DFT results

At the HSE06 level, a (10-10)-oriented Al2O6PbZr surface [P-3m1] (d_slab = 9.0 Å) shows a theoretical band gap of 3.49 eV.
According to HISS, the (001) surface of ScFe4P2 [P42/mnm] (8.8 Å film) has a theoretical band gap of 0.00 eV.